{"formula": "antiperovskite Sc₃InB", "case": "under an applied pressure of 6 GPa", "xc": "GGA-PBEsol", "density of states within about 0.2 eV of the Fermi level [states/eV per atom]": 1.105}
{"formula": "tetragonal YbTiWO₆", "sg": "P4mm", "case": "at the lattice parameters of YbSnWO₆", "xc": "GGA-PBE", "density of states within about 0.2 eV of the Fermi level [states/eV per atom]": 0.737}
{"formula": "sudovikovite (PtSe₂)", "xc": "r²SCAN", "density of states within about 0.2 eV of the Fermi level [states/eV per atom]": 0.134}
{"formula": "YBaCuFeO5", "sg": "P4mm", "xc": "GGA-PBEsol", "density of states within about 0.2 eV of the Fermi level [states/eV per atom]": 0.249, "spin polarisation near the Fermi level [%]": -10.70, "largest spin moment on one atom [μB]": 3.464}
{"formula": "NiAs-type CrTe", "sg": "P6₃/mmc", "case": "biaxial ε_∥ = +2.4%, (11-20) plane", "expt.": "unstrained CrTe (NiAs type, P63/mmc): ordered moment = 2.45 μB (for Cr)", "xc": "DFT-LDA", "density of states within about 0.2 eV of the Fermi level [states/eV per atom]": 0.614, "spin polarisation near the Fermi level [%]": 35.55, "largest spin moment on one atom [μB]": 3.850, "energy relative to the unstrained cell [meV/atom]": 6.016, "mean in-plane stress, positive in tension [GPa]": 2.059}
{"formula": "B1 ScS", "case": "+1.5% biaxial strain parallel to (110), zero out-of-plane strain", "xc": "r²SCAN", "density of states within about 0.2 eV of the Fermi level [states/eV per atom]": 0.539, "mean Fermi velocity [10⁵ m/s]": 7.174, "energy relative to the unstrained cell [meV/atom]": 5.460, "mean in-plane stress, positive in tension [GPa]": 3.483}
{"formula": "monoclinic PtPdNi₂Si₄", "sg": "Pm", "case": "+2% biaxial strain parallel to (010), zero out-of-plane strain", "xc": "LAK", "density of states within about 0.2 eV of the Fermi level [states/eV per atom]": 0.316}
{"formula": "trigonal RuS₂", "sg": "P-3m1", "xc": "GGA-PBE", "density of states within about 0.2 eV of the Fermi level [states/eV per atom]": 1.148, "mean Fermi velocity [10⁵ m/s]": 2.461, "spin polarisation near the Fermi level [%]": -19.36, "largest spin moment on one atom [μB]": 0.434}
{"formula": "Nb3W4Mo", "sg": "Cmm2", "case": "-2% biaxial strain in the (001) plane", "xc": "vdW-DF", "density of states within about 0.2 eV of the Fermi level [states/eV per atom]": 0.651, "energy relative to the unstrained cell [meV/atom]": 17.27, "mean in-plane stress, positive in tension [GPa]": -8.133}
{"formula": "orthorhombic MoSi₂C₃", "sg": "Imm2", "xc": "rSCAN", "density of states within about 0.2 eV of the Fermi level [states/eV per atom]": 0.395}
{"formula": "LaYPt4Si4", "sg": "Cmmm", "case": "-0.5% uniaxial strain along [100]", "xc": "GGA-PBEsol", "density of states within about 0.2 eV of the Fermi level [states/eV per atom]": 0.364, "energy relative to the unstrained cell [meV/atom]": 0.136, "uniaxial stress, positive in tension [GPa]": -0.347}
{"formula": "rhombohedral Ni₂Ti₂P₃F₃", "sg": "R3", "xc": "GGA-PBEsol", "density of states within about 0.2 eV of the Fermi level [states/eV per atom]": 0.670}